Al4BAs5 in Cm was studied in r2SCAN, where its calculated largest gap near EF equals 0.639 eV and its calculated E_gap (HOMO-LUMO) equals 0.639 eV.

Within r2SCAN, Al4P3Sb in #38 is found to have a calculated largest gap near EF of 0.663 eV and a calculated E_gap (HOMO-LUMO) of 0.663 eV.